Computed values

HSE06 hybrid DFT predicts that Na₂Bi₂Sc₃F₁₇ (space group P1̄) has a calculated electronic band gap of 5.9 eV. r2SCAN meta-GGA predicts that ThCrP (space group P4/nmm) has a magnetization M of 0.0 μB per atom. r²SCAN+rVV10 gives Ca₃La₂Sb₄ (space group P6₃/mcm) an enthalpy of formation of -1.2 eV per atom. r2SCAN meta-GGA predicts that TlV₅Se₈ (space group Cm) has a largest atomic magnetic moment of 1.89 μB, a μ_0M of 0.39 T and an energy gain of the FM state over the most stable alternative spin configuration of 3 meV per magnetic atom. HSE06 hybrid DFT gives LuCuS₂ (space group Pnma) a magnetization M of 0.0 μB per atom. r2SCAN meta-GGA predicts that Li₃Mg₂Hf₂B₂ (space group P6̄m2) has an enthalpy of formation of -0.3 eV per atom. DFT (PBE) predicts that CeNi₂Si₂ (space group I4/mmm) has an enthalpy of formation of -0.8 eV per atom. r2SCAN meta-GGA predicts that Cu7O8 (space group Cmmm) has a cell volume per atom of 11 Å^3/atom. r2SCAN meta-GGA predicts that Li₂LuAlO₄ (space group I4̄2m) has an enthalpy of formation of -3.0 eV per atom. HSE06+D3 predicts that BiSeI (space group P63mc) has a magnetization M of 0.0 μB per atom. r2SCAN meta-GGA predicts that CaB2C4 (space group Amm2) has a ρ_calc of 2.43 g/cm^3, an atomisation energy per atom of 6.58 eV per atom and a density of states at the Fermi level of 0.14 per eV per atom. r2SCAN meta-GGA predicts that NaBiTi₂O₆ (sodium bismuth titanate) (space group R3) has an enthalpy of formation of -2.6 eV per atom.